L10 FePd in P4/mmm, no spin by PBE → D(E) averaged from about 0.4 eV below to about 0.4 eV above EF 2.161 states/eV per atom
Sn5CuO6 in Cm by LAK → D(E) averaged from about 0.4 eV below to about 0.4 eV above EF 0.241 states/eV per atom